Crystal	Symmetry	Case	Functional	Remark	Result
CaPb2UO6 (calcium lead uranium oxide)	No. 14	-	r2SCAN with spin–orbit coupling	-	undoped electrical conductivity over relaxation time along the best-conducting direction at 900 K 0.00049 ×10¹⁸ per Ω m s; intrinsic conductivity per relaxation time σ/τ at 900 K along the second most conductive axis 0.00045 ×10¹⁸ per Ω m s; lowest principal conductivity over scattering time at 900 K without doping 0.00031 ×10¹⁸ per Ω m s
Ca2H3Br	No. 164	-	DFT (r2SCAN)	-	heat of formation -1.09 eV/atom
Cu2AlBS4	No. 82	Cu(2p3/2) photoemission peak	hybrid DFT (HSE06)	-	core-electron binding energy (CEBE) measured from the VB top 929.53 eV
CaCl2-type calcium dibromide	-	free holes	r2SCAN with spin–orbit coupling	-	peak relaxation-time-normalized power factor at room temperature 6.9 ×10¹⁰ W/(m K² s); peak relaxation-time-normalized power factor at 600 K 20 ×10¹⁰ W/(m K² s); peak relaxation-time-normalized power factor at 900 K 27 ×10¹⁰ W/(m K² s)
Li3PrBi2 intermetallic	No. 164	-	hybrid DFT (HSE06)	-	intrinsic a-axis thermopower at room temperature -137 μV K⁻¹; intrinsic a-axis thermopower at 600 K -129 μV K⁻¹; intrinsic a-axis thermopower at 900 K -104 μV K⁻¹; intrinsic Seebeck coefficient along the c axis at room temperature 81 μV K⁻¹; intrinsic Seebeck coefficient along the c axis at 600 K 94 μV K⁻¹; intrinsic Seebeck coefficient along the c axis at 900 K 100 μV K⁻¹
RhSiTe	No. 14	-	HSE06 with spin–orbit coupling	-	intrinsic thermopower at 600 K with a scattering rate proportional to the density of states -430 μV K⁻¹; intrinsic thermopower at 900 K with a scattering rate proportional to the density of states -182 μV K⁻¹
KBiP2S6	No. 4	-	r2SCAN with spin–orbit coupling	-	intrinsic carrier concentration ni at T = 900 K 6.9e+15 cm⁻³
Hg3(BO3)2	R-3c	-	r2SCAN+rVV10	-	square root of the per-axis mean-square displacement (MSD) of Hg at 298 K 0.114 Å; square root of the per-axis mean-square displacement (MSD) of B at 298 K 0.106 Å; square root of the per-axis mean-square displacement (MSD) of O at 298 K 0.124 Å
HoRh2Ge2 (holmium rhodium germanide)	No. 139	-	DFT (r2SCAN)	-	TCR at room temperature 0.36 % per K; electrical resistivity at 77 K 4.8 uOhm cm; 300 K resistivity of a 8 nm line along the most conductive of the three axes 27 uOhm cm; 300 K current-weighted mean free path of conduction electrons 6.6 nm; Drude momentum relaxation time at room temperature 10 fs; electronic contribution to the thermal conductivity at room temperature (Wiedemann–Franz law) 26 W/(m·K)
Ta3Sb(PO4)6	R3	-	DFT (r2SCAN)	signs depend on the cell's orientation	Pockels tensor component r33 (electronic part) -0.70 pm/V; Pockels tensor component r41 (electronic part) 0.00 pm/V; Pockels tensor component r51 (electronic part) 0.36 pm/V; Pockels tensor component r22 (electronic part) 0.61 pm/V; Pockels tensor component r13 (electronic part) 0.35 pm/V; Pockels tensor component r11 (electronic part) 0.18 pm/V
LaZnAsO	No. 166	-	DFT (r2SCAN)	-	specific heat at constant volume at 298 K 0.310 J/g·K
BaLaAuTe3	Cmcm	-	HSE06 with spin–orbit coupling	-	a-axis electrical conductivity per relaxation time σ/τ of the undoped material at 600 K 7.3e-05 ×10¹⁸ per Ω m s; a-axis electrical conductivity per relaxation time σ/τ of the undoped material at 900 K 0.0057 ×10¹⁸ per Ω m s; σb/τ (undoped, 600 K) 2.8e-05 ×10¹⁸ per Ω m s; σb/τ (undoped, 900 K) 0.0024 ×10¹⁸ per Ω m s; intrinsic c-axis conductivity normalised by the relaxation time τ at 600 K 3.4e-05 ×10¹⁸ per Ω m s; intrinsic c-axis conductivity normalised by the relaxation time τ at 900 K 0.0028 ×10¹⁸ per Ω m s